- Ru impurity at the Σ5 (310)[001] symmetric tilt grain boundary in face-centered cubic Rh, X_Rh substitutional at the GB, distance to GB plane 2.9 Å, one X atom per 0.91 nm²: r2SCAN meta-GGA (remark: this method missed its lab check) segregation energy from a substitutional site in bulk Rh (negative if bound) 0.03 eV